Simulation summary

Formula & Space group & System & Functional & Remark & Result \\
\hline
MgZn5O6 & P-4m2 & neutral O interstitial (O_i), 48-atom supercell & r2SCANh & - & calculated maximum gap around the Fermi energy 2.468 eV; calculated ε(lowest unoccupied) − ε(highest occupied) 2.468 eV \\
Sr2MoAlO6 & Fm-3m & - & DFT (LDA) & - & DOS within ~0.4 eV of EF 0.399 states/eV per atom; electron spin polarization in an energy window around EF 28.61 %; highest spin magnetic moment among all atomic sites 0.514 μB \\
SrMnSi & P4/nmm & - & DFT-PBEsol & - & lowest zone-centre optic mode frequency (negative when imaginary) 88.61 cm⁻¹ \\
MnO2 & - & (001) film, about 10 Å thick, with S for the outermost O & DFT-PBEsol & - & magnetization M 1.0 μB per atom \\
(100)-oriented Mn2B surface & I4/mcm & 7.5 Å thin film & DFT (LDA) & doubtful: it includes the strain energy of another functional's geometry & surface energy 4.3 J/m2 \\
(10-10)-oriented MgRh2 surface & P63/mmc & 8.8 Å thin film & DFT-HSE06 & - & work function Φ 4.2 eV \\
In5Ga3PAs7 & Pmm2 & Al dopant on a Ga site (AlGa) (next to 3 As and 1 P), 1 out of 6 & DFT-PBEsol & - & substitutional energy -0.3 eV \\
CoPtPdNi5 & P4/mmm & - & DFT-PBEsol & - & magnetization M 0.7 μB per atom \\